At the Boltzmann equation in the hybrid HSE06 level, NaGe2N3 in Cmc21 shows a share of the lattice thermal conductivity that is tunnelling between modes in HSE06 at 300 K of 0.90 %, a ratio of the best direction's lattice thermal conductivity to the worst's at 300 K by the Boltzmann equation in HSE06 of 1.27, a lattice thermal conductivity in its worst direction at 300 K by the Boltzmann equation in HSE06 of 26.87 W/(m K), a mean width of the phonons, as a share of their frequency, in HSE06 at 300 K of 0.7 % and a mean lattice thermal conductivity at 300 K by the Boltzmann equation in HSE06 of 31.51 W/(m K).
According to Boltzmann equation in the hybrid HSE06, Cu2CoSiO5 in C2/m has a share of the lattice thermal conductivity that is tunnelling between modes in HSE06 at 300 K of 17.15 % and a mean width of the phonons, as a share of their frequency, in HSE06 at 300 K of 4.9 %.
At the Boltzmann equation in the hybrid HSE06 level, In$_3$AgAs$_2$Te$_2$ in P$\bar{4}$m2, tetragonal shows a share of the lattice thermal conductivity that is tunnelling between modes in HSE06 at 300 K of 2.42 % and a mean width of the phonons, as a share of their frequency, in HSE06 at 300 K of 2.4 %.
At the Boltzmann equation in the hybrid HSE06 level, SnGa$_4$O$_8$ in C2/m, monoclinic shows a share of the lattice thermal conductivity that is tunnelling between modes in HSE06 at 300 K of 2.73 %, a ratio of the best direction's lattice thermal conductivity to the worst's at 300 K by the Boltzmann equation in HSE06 of 2.35, a lattice thermal conductivity in its worst direction at 300 K by the Boltzmann equation in HSE06 of 8.25 W/(m K), a mean width of the phonons, as a share of their frequency, in HSE06 at 300 K of 1.4 % and a mean lattice thermal conductivity at 300 K by the Boltzmann equation in HSE06 of 13.14 W/(m K).
According to Boltzmann equation in the hybrid HSE06, YCu2O4 in C2/c has a share of the lattice thermal conductivity that is tunnelling between modes in HSE06 at 300 K of 2.26 % and a mean width of the phonons, as a share of their frequency, in HSE06 at 300 K of 1.0 %.
At the Boltzmann equation in the hybrid HSE06 level, ZrCuKSe$_3$ in Cmcm, orthorhombic shows a share of the lattice thermal conductivity that is tunnelling between modes in HSE06 at 300 K of 16.25 %, a ratio of the best direction's lattice thermal conductivity to the worst's at 300 K by the Boltzmann equation in HSE06 of 4.32, a lattice thermal conductivity in its worst direction at 300 K by the Boltzmann equation in HSE06 of 0.45 W/(m K), a mean width of the phonons, as a share of their frequency, in HSE06 at 300 K of 5.4 % and a mean lattice thermal conductivity at 300 K by the Boltzmann equation in HSE06 of 1.37 W/(m K).
According to Boltzmann equation in the hybrid HSE06, CaGeP$_2$O$_8$ in C2/c, monoclinic has a share of the lattice thermal conductivity that is tunnelling between modes in HSE06 at 300 K of 13.6 %, a ratio of the best direction's lattice thermal conductivity to the worst's at 300 K by the Boltzmann equation in HSE06 of 2.25, a lattice thermal conductivity in its worst direction at 300 K by the Boltzmann equation in HSE06 of 2.14 W/(m K), a mean width of the phonons, as a share of their frequency, in HSE06 at 300 K of 2.4 % and a mean lattice thermal conductivity at 300 K by the Boltzmann equation in HSE06 of 3.42 W/(m K).
According to Boltzmann equation in the hybrid HSE06, SnAl$_4$O$_8$ in C2/m, monoclinic has a share of the lattice thermal conductivity that is tunnelling between modes in HSE06 at 300 K of 2.30 %, a ratio of the best direction's lattice thermal conductivity to the worst's at 300 K by the Boltzmann equation in HSE06 of 2.21, a lattice thermal conductivity in its worst direction at 300 K by the Boltzmann equation in HSE06 of 13.49 W/(m K), a mean width of the phonons, as a share of their frequency, in HSE06 at 300 K of 1.0 % and a mean lattice thermal conductivity at 300 K by the Boltzmann equation in HSE06 of 20.22 W/(m K).
At the Boltzmann equation in the hybrid HSE06 level, InP$_3$O$_9$ in Cc, monoclinic shows a share of the lattice thermal conductivity that is tunnelling between modes in HSE06 at 300 K of 35.1 %, a ratio of the best direction's lattice thermal conductivity to the worst's at 300 K by the Boltzmann equation in HSE06 of 1.29, a lattice thermal conductivity in its worst direction at 300 K by the Boltzmann equation in HSE06 of 1.20 W/(m K), a mean width of the phonons, as a share of their frequency, in HSE06 at 300 K of 4.4 % and a mean lattice thermal conductivity at 300 K by the Boltzmann equation in HSE06 of 1.34 W/(m K).
According to Boltzmann equation in the hybrid HSE06, CuNa$_4$O$_3$ in Cc, monoclinic has a share of the lattice thermal conductivity that is tunnelling between modes in HSE06 at 300 K of 46.7 % and a mean width of the phonons, as a share of their frequency, in HSE06 at 300 K of 6.7 %.
At the Boltzmann equation in the hybrid HSE06 level, TmAgW2O8 in C2/m shows a share of the lattice thermal conductivity that is tunnelling between modes in HSE06 at 300 K of 23.16 %, a ratio of the best direction's lattice thermal conductivity to the worst's at 300 K by the Boltzmann equation in HSE06 of 1.18, a lattice thermal conductivity in its worst direction at 300 K by the Boltzmann equation in HSE06 of 1.35 W/(m K), a mean width of the phonons, as a share of their frequency, in HSE06 at 300 K of 3.9 % and a mean lattice thermal conductivity at 300 K by the Boltzmann equation in HSE06 of 1.50 W/(m K).
At the Boltzmann equation in the hybrid HSE06 level, Cu$_2$Ba$_3$O$_5$ in Immm, orthorhombic shows a share of the lattice thermal conductivity that is tunnelling between modes in HSE06 at 300 K of 8.10 % and a mean width of the phonons, as a share of their frequency, in HSE06 at 300 K of 3.5 %.
According to Boltzmann equation in the hybrid HSE06, GaNiKF$_6$ in P312, trigonal has a share of the lattice thermal conductivity that is tunnelling between modes in HSE06 at 300 K of 7.69 % and a mean width of the phonons, as a share of their frequency, in HSE06 at 300 K of 2.5 %.
According to Boltzmann equation in the hybrid HSE06, orthorhombic CaGe$_2$O$_5$ has a share of the lattice thermal conductivity that is tunnelling between modes in HSE06 at 300 K of 6.26 %, a ratio of the best direction's lattice thermal conductivity to the worst's at 300 K by the Boltzmann equation in HSE06 of 1.52, a lattice thermal conductivity in its worst direction at 300 K by the Boltzmann equation in HSE06 of 7.19 W/(m K), a mean width of the phonons, as a share of their frequency, in HSE06 at 300 K of 1.3 % and a mean lattice thermal conductivity at 300 K by the Boltzmann equation in HSE06 of 9.66 W/(m K).
At the Boltzmann equation in the hybrid HSE06 level, Al$_4$PbO$_8$ in C2/m, monoclinic shows a share of the lattice thermal conductivity that is tunnelling between modes in HSE06 at 300 K of 3.21 %, a ratio of the best direction's lattice thermal conductivity to the worst's at 300 K by the Boltzmann equation in HSE06 of 2.25, a lattice thermal conductivity in its worst direction at 300 K by the Boltzmann equation in HSE06 of 9.74 W/(m K), a mean width of the phonons, as a share of their frequency, in HSE06 at 300 K of 1.3 % and a mean lattice thermal conductivity at 300 K by the Boltzmann equation in HSE06 of 14.46 W/(m K).
At the Boltzmann equation in the hybrid HSE06 level, Sc$_2$SrO$_4$ in Cmcm, orthorhombic shows a share of the lattice thermal conductivity that is tunnelling between modes in HSE06 at 300 K of 5.42 %, a ratio of the best direction's lattice thermal conductivity to the worst's at 300 K by the Boltzmann equation in HSE06 of 1.61, a lattice thermal conductivity in its worst direction at 300 K by the Boltzmann equation in HSE06 of 6.65 W/(m K), a mean width of the phonons, as a share of their frequency, in HSE06 at 300 K of 2.1 % and a mean lattice thermal conductivity at 300 K by the Boltzmann equation in HSE06 of 8.29 W/(m K).
According to Boltzmann equation in the hybrid HSE06, ordered Ga$_{0.5}$Al$_{1.5}$O$_3$ in P$\bar{1}$, triclinic has a share of the lattice thermal conductivity that is tunnelling between modes in HSE06 at 300 K of 2.86 %, a ratio of the best direction's lattice thermal conductivity to the worst's at 300 K by the Boltzmann equation in HSE06 of 1.32, a lattice thermal conductivity in its worst direction at 300 K by the Boltzmann equation in HSE06 of 18.26 W/(m K), a mean width of the phonons, as a share of their frequency, in HSE06 at 300 K of 0.9 % and a mean lattice thermal conductivity at 300 K by the Boltzmann equation in HSE06 of 21.38 W/(m K).
According to Boltzmann equation in the hybrid HSE06, NdBi2O4Cl in P4/mmm has a share of the lattice thermal conductivity that is tunnelling between modes in HSE06 at 300 K of 5.14 %, a ratio of the best direction's lattice thermal conductivity to the worst's at 300 K by the Boltzmann equation in HSE06 of 8.50, a lattice thermal conductivity in its worst direction at 300 K by the Boltzmann equation in HSE06 of 0.77 W/(m K), a mean width of the phonons, as a share of their frequency, in HSE06 at 300 K of 3.7 % and a mean lattice thermal conductivity at 300 K by the Boltzmann equation in HSE06 of 4.61 W/(m K).
According to Boltzmann equation in the hybrid HSE06, La$_5$NaTe$_8$ in I$\bar{4}$, tetragonal has a share of the lattice thermal conductivity that is tunnelling between modes in HSE06 at 300 K of 18.32 %, a ratio of the best direction's lattice thermal conductivity to the worst's at 300 K by the Boltzmann equation in HSE06 of 1.07, a lattice thermal conductivity in its worst direction at 300 K by the Boltzmann equation in HSE06 of 0.94 W/(m K), a mean width of the phonons, as a share of their frequency, in HSE06 at 300 K of 2.6 % and a mean lattice thermal conductivity at 300 K by the Boltzmann equation in HSE06 of 0.96 W/(m K).
According to Boltzmann equation in the hybrid HSE06, Cu3ScO6 in Cmmm has a share of the lattice thermal conductivity that is tunnelling between modes in HSE06 at 300 K of 4.46 % and a mean width of the phonons, as a share of their frequency, in HSE06 at 300 K of 5.5 %.
At the Boltzmann equation in the hybrid HSE06 level, delafossite CuFeO2 in R-3m shows a share of the lattice thermal conductivity that is tunnelling between modes in HSE06 at 300 K of 0.74 % and a mean width of the phonons, as a share of their frequency, in HSE06 at 300 K of 1.9 %.
According to Boltzmann equation in the hybrid HSE06, TiSn3O8 in Immm has a share of the lattice thermal conductivity that is tunnelling between modes in HSE06 at 300 K of 2.02 %, a ratio of the best direction's lattice thermal conductivity to the worst's at 300 K by the Boltzmann equation in HSE06 of 1.50, a lattice thermal conductivity in its worst direction at 300 K by the Boltzmann equation in HSE06 of 17.27 W/(m K), a mean width of the phonons, as a share of their frequency, in HSE06 at 300 K of 1.4 % and a mean lattice thermal conductivity at 300 K by the Boltzmann equation in HSE06 of 20.95 W/(m K).